[r²SCAN with a full core hole] amorphous indium zinc oxide with an atomic In:Zn ratio of 1:5, O atom (neighbours Zn at 1.86 Å (which has 3 O), Zn at 1.95 Å (4 O), Zn at 2.14 Å (4 O), In at 2.17 Å (5 O); 2.46 Å from the defect) at an O vacancy (charge +2; the missing O was bonded to 1 In and 3 Zn; nearest metals Zn at 2.0 Å, Zn at 2.2 Å, Zn at 2.5 Å, In at 2.6 Å and In at 3.3 Å) (remark: such values missed their lab check; a learned potential made the glass): ΔE_onset (O K-edge XAS, relative to the same atom without the defect) = -0.57 eV, O K-edge absorption centroid shift relative to the same atom without the defect = -0.19 eV
[rev-vdW-DF2] pristine m-WO3(001), ordered monolayer of C6H6O (R-OH → RO* + H*, R = phenyl, H* on a surface anion), coverage 1.84 molecules nm⁻², 1 per surface cell (remark: this kind of calculation missed its lab check; such tilts were far too large; protons moved, so the layer isn't quite the equation's product): cant angle of the chains from the surface normal = 42 degrees